Calculated properties

NiCuAl2 in P4/mmm, #123, under biaxial strain of +0.5% in the (100) plane; DFT-PBEsol; density of states within about 0.2 eV of the Fermi energy 0.222 states/eV per atom; mean magnitude of the group velocity on the Fermi surface 9.252 10⁵ m/s; total energy per atom referenced to zero strain 0.383 meV/atom; avg. in-plane stress (+ = tension) 0.934 GPa
IrRuCl6, 2D slab; DFT-PBE; density of states within about 0.2 eV of the Fermi energy 0.900 states/eV per atom; spin polarization near the Fermi level -95.97 %; maximum spin magnetic moment on a single atom 0.695 Bohr magnetons
FeIr3 in Pm-3m; DFT-PBE (remark: not the ground state); density of states within about 0.2 eV of the Fermi energy 1.226 states/eV per atom; mean magnitude of the group velocity on the Fermi surface 3.205 10⁵ m/s; spin polarization near the Fermi level 30.22 %; maximum spin magnetic moment on a single atom 2.796 Bohr magnetons; orientationally averaged unscreened plasma frequency 6.025 eV; (ρλ)_avg over directions 6.295 10⁻¹⁶ Ω m²
Ti5C2N3 in R-3m, #166, same cell size and shape as Zr5C2N3; DFT-r2SCAN; density of states within about 0.2 eV of the Fermi energy 0.454 states/eV per atom
FeS in P4/nmm; revTPSS; density of states within about 0.2 eV of the Fermi energy 0.518 states/eV per atom; mean magnitude of the group velocity on the Fermi surface 3.123 10⁵ m/s
NbMoSe2Te2 in P-6m2; optB88-vdW; density of states within about 0.2 eV of the Fermi energy 0.656 states/eV per atom
CuCd in Pm-3m, #221, same cell size and shape as CuZn; optB88-vdW; density of states within about 0.2 eV of the Fermi energy 0.217 states/eV per atom; mean magnitude of the group velocity on the Fermi surface 15.27 10⁵ m/s
MoReTe4 in P-6m2, #187; PBE+D3(BJ); density of states within about 0.2 eV of the Fermi energy 0.562 states/eV per atom; spin polarization near the Fermi level 25.03 %; maximum spin magnetic moment on a single atom 0.460 Bohr magnetons
TiAlO3 in R3c, #161; DFT (LDA); density of states within about 0.2 eV of the Fermi energy 0.486 states/eV per atom; spin polarization near the Fermi level 97.49 %; maximum spin magnetic moment on a single atom 1.022 Bohr magnetons
WGeSi in Fdd2, #43; DFT-PBEsol; density of states within about 0.2 eV of the Fermi energy 0.407 states/eV per atom
Pt3Ag in Pm-3m, #221, same cell size and shape as Pt3Zn; DFT-PBEsol (remark: doubtful); density of states within about 0.2 eV of the Fermi energy 0.842 states/eV per atom
Mn2FePtNi4 in Pmm2, +3% biaxial strain in the (010) plane, other dimensions held; DFT-r2SCAN; density of states within about 0.2 eV of the Fermi energy 0.581 states/eV per atom; spin polarization near the Fermi level -45.11 %; maximum spin magnetic moment on a single atom 3.731 Bohr magnetons